Computed values

1. La2AuAlSe5 in Cmc21: r²SCAN+rVV10 shifted to the HSE06 gap real part of the refractive index for E ∥ a at 589 nm 3.44, refractive index along the b axis at 589 nm 3.28, refractive index along the c axis at 589 nm 3.35
2. SrZnGe₂O₆ in #15: r²SCAN shifted to the HSE06 gap 589 nm refractive index along an indicatrix axis inclined at 4° to a 1.72, refractive index along the b axis at 589 nm 1.73, refractive index at 589 nm for light polarized nearly perpendicular to the ab plane 1.76
3. Rb₂ThBr₄F₂ in #12: r²SCAN+rVV10 shifted to the HSE06 gap refractive index n for 589 nm light polarised at 49° to the c axis 1.67, 589 nm refractive index along an indicatrix axis inclined at 38° to a 1.77, refractive index along the b axis at 589 nm 1.80
4. C₁₀H₄Cl₄N₂O₂ in #15: r²SCAN+rVV10 shifted to the HSE06 gap refractive index along the b axis at 589 nm 1.77, refractive index n for 589 nm light polarised at 7° to the c axis 1.93, refractive index nearly perpendicular to (100) at a wavelength of 589 nm 2.08
5. CrTiV₂O₁₀ in #115: r²SCAN+rVV10 shifted to the HSE06 gap RI at 589 nm (polarization ⊥ c) 2.57, refractive index along the c axis at 589 nm 2.31
6. Sr₂HgSbAs in #36: r²SCAN shifted to the HSE06 gap with spin–orbit coupling real part of the refractive index for E ∥ a at 589 nm 4.20, refractive index along the b axis at 589 nm 3.58, refractive index along the c axis at 589 nm 4.01
7. AsS2 in P21: r²SCAN+rVV10 shifted to the HSE06 gap RI (589 nm, ⊥ bc plane) 3.07, refractive index along the b axis at 589 nm 3.11, refractive index along the c axis at 589 nm 3.18
8. VP₂O₄Cl₇ in #2: r²SCAN+rVV10 shifted to the HSE06 gap n (λ = 589 nm, E at 48° to b) 1.79, refractive index at 589 nm for light polarized nearly perpendicular to the ab plane 1.90, 589 nm refractive index along an indicatrix axis inclined at 32° to a 1.93